First-principles data

formula; symmetry; case; method; remark; result
ScNb2AsS4; No. 164; -; LAK; doubtful; density of states within about 0.2 eV of the Fermi energy 0.210 states/eV per atom
ordered PdGe0.5Si0.5; No. 25; -; WC; -; "density of states within about 0.2 eV of the Fermi energy 0.408 states/eV per atom; Fermi velocity averaged over the Fermi surface 7.011 10⁵ m/s"
Pb2TiNbO6; No. 123; at 15 GPa; PBE; -; density of states within about 0.2 eV of the Fermi energy 0.242 states/eV per atom
TaCu; No. 123; -; PBEsol; -; "density of states within about 0.2 eV of the Fermi energy 0.826 states/eV per atom; polycrystalline shear modulus in the Voigt-Reuss-Hill approximation 67.10 GPa; Young's modulus (Voigt–Reuss–Hill average) 181.8 GPa; elastic tensor component C11 279.6 GPa; elastic tensor component C12 184.8 GPa; elastic tensor component C13 164.7 GPa"